Computed values

SrHf2N3 in Immm, neutral Hf interstitial, 30-atom cell by r²SCAN → N(E) within ~0.4 eV of E_F 0.257 states/eV per atom
MnAg3Se4 in I-42m, Mo substituting for Mn, 1 in 4 by r2SCAN+rVV10 → N(E) within ~0.4 eV of E_F 0.489 states/eV per atom, spin polarization near the Fermi level 42.54 %, total spin moment per cell 7.209 μB, maximum local spin moment 3.622 μB